Computed values

formula	space group	system	method	result
intermetallic CuAl2	I4/mcm, #140	F-O pair (interstitial F and interstitial O), θ phase structure, 96-site supercell, 4.47 Å apart, sharing no host neighbours, F beside 2 Al, O beside 4 Al	DFT-r2SCAN	V_rel(pair) − ΣV_rel(isolated defects) 0.2 Å3; greatest distance moved by a host atom 0.43 Å; d_min(F-Al) 1.78 Å; d_min(O-Al) 1.90 Å
Cu	Fm-3m, #225	P-S pair (P on Cu's site and S on Cu's site), 108-site supercell, 3.69 Å apart, on lattice sites 3.57 Å apart, sharing 4 host neighbours	DFT-r2SCAN	V_rel(pair) − ΣV_rel(isolated defects) 0.0 Å3; greatest distance moved by a host atom 0.05 Å; QTAIM atomic charge q(P) -0.59 e; d_min(P-Cu) 2.52 Å; off-center displacement of P 0.02 Å; QTAIM atomic charge q(S) -0.76 e
Al	Fm-3m	Cu-B pair (Cu on Al's site and interstitial B), 108-site supercell, 2.11 Å apart, sharing no host neighbours, B beside 5 Al	DFT-r2SCAN	V_rel(pair) − ΣV_rel(isolated defects) -0.1 Å3; greatest distance moved by a host atom 0.12 Å; QTAIM atomic charge q(Cu) -1.02 e; d_min(Cu-Al) 2.58 Å; off-center displacement of Cu 0.35 Å; QTAIM atomic charge q(B) -3.12 e
Ru	P63/mmc, #194	Ti-Ti pair (Ti on Ru's site), 96-site supercell, 3.76 Å apart, on lattice sites 3.79 Å apart, sharing 4 host neighbours	DFT-r2SCAN	V_rel(pair) − ΣV_rel(isolated defects) 0.1 Å3; greatest distance moved by a host atom 0.04 Å; QTAIM atomic charge q(Ti) 1.43 e; d_min(Ti-Ru) 2.66 Å; off-center displacement of Ti 0.01 Å
Mo	Im-3m, #229	C-C pair (interstitial C), 108-site supercell, 2.86 Å apart, sharing 2 host neighbours, each C beside 6 Mo	DFT-r2SCAN	V_rel(pair) − ΣV_rel(isolated defects) -0.8 Å3; greatest distance moved by a host atom 0.43 Å; QTAIM atomic charge q(C) -1.47 e; d_min(C-Mo) 1.97 Å
Co	Fm-3m, #225	Mn-Mn pair (Mn on Co's site), 108-site supercell, 3.52 Å apart, on lattice sites 3.51 Å apart, sharing 4 host neighbours, parallel moments	DFT-r2SCAN	V_rel(pair) − ΣV_rel(isolated defects) 0.1 Å3; greatest distance moved by a host atom 0.06 Å; QTAIM atomic charge q(Mn) 0.49 e; d_min(Mn-Co) 2.52 Å; off-center displacement of Mn 0.00 Å
Ir	Fm-3m, #225	Al-H pair (Al on Ir's site and interstitial H), 108-site supercell, 4.30 Å apart, sharing 1 host neighbour, H beside 6 Ir	DFT-r2SCAN	V_rel(pair) − ΣV_rel(isolated defects) 0.0 Å3; greatest distance moved by a host atom 0.06 Å; QTAIM atomic charge q(Al) 2.24 e; d_min(Al-Ir) 2.68 Å; off-center displacement of Al 0.01 Å; QTAIM atomic charge q(H) 0.00 e
Ag	Fm-3m, #225	In-Rh pair (In on Ag's site and Rh on Ag's site), 108-site supercell, 5.05 Å apart, on lattice sites 5.03 Å apart, sharing 2 host neighbours	DFT-r2SCAN	V_rel(pair) − ΣV_rel(isolated defects) 0.4 Å3; greatest distance moved by a host atom 0.05 Å; QTAIM atomic charge q(In) 0.47 e; d_min(In-Ag) 2.92 Å; off-center displacement of In 0.00 Å; QTAIM atomic charge q(Rh) -0.23 e